formula	system	method	remark	result
tetragonal strontium titanium oxide	Cr at the Ti position, charge 0, spin 1, about C1 symmetry, nucleus: Ti with 6 O at 1.87 to 2.06 Å, 3.86 Å from the atom with the most spin, mean of 2 alike	hybrid DFT (HSE06)	some of the distortion may be the host's own	net spin on the atom (in its Voronoi cell) 0.003 electrons; net p spin on the atom (in its PAW sphere) -0.001 electrons; net d spin on the atom (in its PAW sphere) 0.003 electrons
a-In-Ga-O (cation ratio In:Ga = 1:5)	O atom (bonded to 2 In and 1 Ga; 2.96 Å from the defect) at an O vacancy holding one H (charge -1; as H on metal; the missing O was bonded to 1 In and 2 Ga; nearest metals Ga at 1.3 Å, Ga at 2.0 Å, In at 2.2 Å, Ga at 3.5 Å and Ga at 3.6 Å)	DFT (r2SCAN)	such values missed their lab check; a learned potential made the glass; metals trap two of the electrons, and in HSE06 such forms are almost never as stable as charge +1	quadrupole coupling C_Q of ¹⁷O 5.48 MHz; field-gradient asymmetry η 0.47
Si(100)-2×1 with the dangling bond of every dimer atom saturated by one H	etch step (*Si)2(*SiH)CF + HF(g) → (*Si)2CHF + *SiHF (HF breaking the C-Si dimer bond; C in place of the reacting Si atom), lateral cell size: 1.18 nm²	transition-state theory on HSE06-D3(BJ)//r2SCAN+rVV10 with a ωB97M-V cluster correction	r2SCAN+rVV10 missed its lab check on barriers	log10 of the rate constant of crossing the barrier in s⁻¹ (from the adsorbed state, 25 °C) -19.5; log10 of the rate constant of crossing the barrier in s⁻¹ (from the adsorbed state, 250 °C) -5.6; log10 of the rate constant of crossing the barrier in s⁻¹ (from the adsorbed state, 600 °C) 1.8
Mo(110) slab with a p(2×1) array of O adatoms in threefold-coordinated hollows (½ monolayer)	C atom (in C9H24HfN3; bonded to 2 H, N and C; one of 3 alike) of reacted Hf(NEtMe)4 (split into C9H24HfN3 (on Mo and O) and C3H8N (on Mo)), coverage = 0.55/nm2	r2SCAN ΔSCF on r2SCAN+rVV10 geometries	not checked against measurements; other products may be lower; the hole is probably overscreened in this small cell; a charge-transfer final state, so the main line may lie higher	core-level C 1s binding-energy shift (relative to C bonded to 2 H, N and C in gaseous Hf(NEtMe)4, after adding the adsorbate-free surface's work function) 0.22 eV; final-state (screening) part of the C 1s shift (relative to C bonded to 2 H, N and C in gaseous Hf(NEtMe)4, after adding the adsorbate-free surface's work function) -1.20 eV